DFT results

ωB97M-V/C-PCM//B3LYP-D4 with no outer waters gives the reaction [Au(C3H4N2)(H2O)]⁺ + C3H4N2 ⇌ [Au(C3H4N2)2]⁺ + H2O in aqueous solution (ligand, in any protonation state: imidazole) (remark: the same calculation in ωB97M-V/SMD missed its lab check) a binding constant expressed as log10 K at 25 °C of 12.9.

rev-vdW-DF2 predicts that CH4* on Al/Ir-terminated IrAl(110) precovered with 7.8 CH3/nm² (1.02 nm² cell) (remark: this method missed its lab check on clean surfaces) has an adsorption energy E_ads (negative = bound) of -0.12 eV and a change in adsorbate binding energy from the clean surface (positive = weakened, negative = strengthened) of 0.01 eV.